| Compound | Case | Theory | Remark | Activation energy from the adsorbed state [eV] |
|---|---|---|---|---|
| α-quartz SiO2(10-10) with 7.6 vicinal silanols per 100 Å² | etch step (*O)3Si(OH) + HF(g) + NH3(g) → (*O)2SiF(OH) + *OH + NH3(g) (HF breaking the Si-O back bond, with NH3 as the proton's relay), A_cell = 1.31 nm² | HSE06-D3(BJ)//r2SCAN+rVV10 | r2SCAN+rVV10 missed its lab check on barriers; a higher saddle may lie on the way; a proton is already shared or passed in the adsorbed state | 1.99 |